First-principles data

We ran HSE06 (partly with r2SCAN force constants) + T-matrix and Boltzmann transport on Sn_Al in alpha-aluminum(III) oxide [R-3c, #167] (+1 charge state, 1 × 10²⁰ defects per cm³, excluding scattering by free carriers, isotropic average) (remark: the same calculation in r2SCAN missed its lab check on dopants that give free carriers) and found that its phonon thermal conductivity at 300 K with the defect's mass mismatch but unchanged force constants is 28.8 W m⁻¹ K⁻¹.
When an aluminum adatom on cobalt (0001) is calculated with RPBE, the shortest distance to an Co atom at the transition state of the lowest-barrier hop is 2.35 Å, the adatom height at the transition state of the easiest hop, relative to the clean surface's outermost atom is 1.91 Å, the net Bader charge at the saddle point of the lowest-energy hopping path is 0.82 e and the magnitude of the Hirshfeld atomic spin population N↑ − N↓ of the adatom at the easiest hop's saddle point is 0.02 μB.
We ran RPBE + a Boltzmann size-effect model on CaNi2Si [P6_3/mmc, #194] (orientation-averaged, single crystal, diffuse surface scattering (p = 0)) (remark: not checked against measurements; its bulk resistivity comes from a calculation that missed its lab check) and found that its resistivity at 295 K for a film thickness of 5 nm is 39.3 micro-ohm cm, its resistivity at 295 K for a film thickness of 10 nm is 29.8 micro-ohm cm, its resistivity at 295 K for a film thickness of 20 nm is 24.7 micro-ohm cm and its resistivity at 295 K for a film thickness of 50 nm is 21.8 micro-ohm cm.
We ran r2SCAN+rVV10 on the reaction Si-CH3 + HCl → Si-Cl + CH4 of one molecule with one Si-CH3 bond in methyl-terminated OSG (SiCOH) with Me/Si ≈ 0.33 (Si30C10O55H30 cell) (prior to the molecule's approach to one 1.84 Å bond taken as typical, where the attacked silicon bonds to 3 O and 1 C and the departing carbon to 3 H and 1 Si, making angles of 107°, 113° and 114° with the bond) (remark: the glass is a bond-switching model) and found that its Bader charge on the attacked Si atom is 3.15 e and its leaving C Bader charge is -0.79 e.
When Fd-3m Ge_(1−x)Al_x with x = 0.781% (3.4×10²⁰ substitutional Al atoms per cm³) (periodic arrangement of neutral dopant atoms, undoped bulk r2SCAN cell dimensions, without spin-orbit coupling, E_CBM evaluated at L) is calculated with LAK on r2SCAN geometries (remark: not checked against measurements), the VBM position above E_F is 0.205 eV and the E_C − E_F is 0.942 eV.
We ran DFT-r2SCAN on a Ga atom (neighbours O at 1.83, 1.89 and 1.89 Å; H at 1.62 Å; nearest metal Zn at 3.13 Å; 1.62 Å from the defect) at an O vacancy holding one H (charge -1; as H on metal; the missing O was bonded to 1 In, 1 Ga and 1 Zn; nearest metals Ga at 1.8 Å, Zn at 2.1 Å, In at 2.7 Å, In at 3.0 Å and Zn at 3.0 Å) in amorphous In-Ga-Zn-O (In:Ga:Zn = 5:1:6) (remark: such values missed their lab check; a learned potential made the glass; it may ionize in a larger cell; metals trap two of the electrons, and in HSE06 such forms are almost never as stable as charge +1; includes a lasting rearrangement of the glass; the sign means little, as η is near 1) and found that its nuclear quadrupole coupling constant C_Q of ⁷¹Ga is 17.8 MHz and its asymmetry parameter of the nuclear quadrupole interaction is 0.98.
When the reaction P (second layer) + Si (top layer) → P (top layer) + Si (second layer) (direct exchange between the top two layers; the two bonded atoms swap places directly, with no adatom or vacancy to help) on clean strained Si(001)-(2×1), ε_∥ = −1.5% (2.29 nm² slab cell) is calculated with r2SCAN+rVV10 (remark: its electronic state is in doubt), the zero-point energy correction to the activation energy is -0.04 eV.
We ran DFT (LDA) on an antiparallel bilayer of SnS2 in AbC AcB stacking (under a vertical pressure of 8 GPa, sites lettered from the bottom, anions in capitals) (remark: not checked against measurements) and found that its calculated bandgap is 0.95 eV.
When a Ga atom (bonded to 4 O; 2.76 Å from the defect) at interstitial H (charge -1; as H on metal; nearest metals In at 1.8 Å, In at 1.9 Å, Zn at 2.6 Å, Ga at 2.8 Å and In at 3.4 Å) in reduced-density amorphous InGaZnO4 (ρ = 5.24 g cm⁻³) is calculated with DFT-r2SCAN (remark: such values missed their lab check; a learned potential made the glass; usually not the lowest form at this charge; includes a lasting rearrangement of the glass; the sign means little, as η is near 1), the nuclear quadrupole coupling constant C_Q of ⁷¹Ga is 15.3 MHz and the asymmetry parameter of the nuclear quadrupole interaction is 0.91.
When cyclo[C(C(CH2)(CH3))CHCHC(CH3)CHCH](ads) on Ru(10-15) is calculated with detailed balance with unit sticking on r2SCAN+rVV10//rev-vdW-DF2 (remark: the same calculation in rev-vdW-DF2 missed its lab check on binding energies), the log10(k_des/s⁻¹) at 200 °C is -28.5, the log10(k_des/s⁻¹) at 300 °C is -20.1 and the log10(k_des/s⁻¹) at 400 °C is -14.2.
We ran r2SCAN+rVV10 on one bismuth atom on an unsupported 1H-phase WSe2 monolayer with one selenium vacancy on the upper side (as adsorbed, incident from above) and found that its Bader charge on the Bi atom is 0.17 e, its Hirshfeld magnetic moment of Bi is 0.20 μB, its net magnetic moment (spin) is 1 μB and its shortest Bi-W distance is 2.86 Å.
We ran r2SCAN+rVV10 on a SrTiO3/BaTiO3 superlattice (perovskite structure, (110) orientation) (1/1 cation-plane sequence, zero-stress Pm cell) (remark: not checked against measurements) and found that its max. O displacement from ideal site is 0.04 Å.
We ran transition-state theory on ωB97M-V//r2SCAN+rVV10 on the reaction O-[C5H13O2Si]* + Hf(NMe2)4 → O-Hf(NMe2)3* + [C5H13O2Si]NMe2 (Hf(NMe2)4 = tetrakis(dimethylamido)hafnium) at a full inhibitor layer of trimethoxy(propyl)silane (bound by Si(nPr)(OMe)3 + H* → SiC5H13O2* + CH4O; 1.6 per nm²), less one molecule per cell, on amorphous Ta2O5 with 4.7 OH per nm² (1.27 nm² cell, gas at 10 Pa) (remark: not checked against measurements; from a constrained structure, not a true saddle; one patch of a glass that a learned potential made; other bonds change too; the slab has a lower form; with estimated vibrations) and found that its lg(r_net / s⁻¹) per site, competing pathways excluded, T = 150 °C is -12.5, its lg(r_net / s⁻¹) per site, competing pathways excluded, T = 250 °C is -11.4 and its lg(r_net / s⁻¹) per site, competing pathways excluded, T = 350 °C is -10.6.
When the transition state for gas-phase ligand exchange between CrO2Cl2 and AlH3 to give CrH(O)2Cl and AlH2Cl (on the singlet surface) is calculated with ωB97X-D3(BJ), the magnitude of ν_imag is 113 1/cm and the net charge of the first reactant fragment from Hirshfeld population analysis is 0.18 e.
When the gas-phase dissociative ionization e⁻ + Hf(OtBu)3 → Hf(OtBu)2 + OtBu⁺ (rearranged) + 2 e⁻ is calculated with ωB97M-V//ωB97X-D3(BJ) (remark: not checked against measurements), the thermodynamic energy threshold E_thr at 0 K is 10.71 eV.
When a C atom (bonded to 2 H, C and Al; C-C 1.54 Å, C-Al 1.98 Å) of intact adsorbed AlEt3 on hydroxylated monoclinic HfO2(-111) surface (2.3 terminal OH/nm², 2.3 bridging OH/nm²) (adsorbed at an areal density of 0.76/nm²) is calculated with PBEsol ΔSCF on r2SCAN+rVV10 geometries (remark: not checked against measurements; a bond of the surface opens), the carbon 1s core-electron binding energy shift (ΔCEBE) from C bonded to 2 H, C and Al in an isolated Al(C₂H₅)₃ molecule is -1.36 eV.